Computed values

Calculations on a (010)-oriented surface of ordered In<sub>0.25</sub>Al<sub>0.5</sub>Ga<sub>0.25</sub>As<sub>0.75</sub>Sb<sub>0.25</sub> [Cm] (film 4.2 angstroms in thickness) with r2SCAN yield a surface energy of 0.54 J/m2.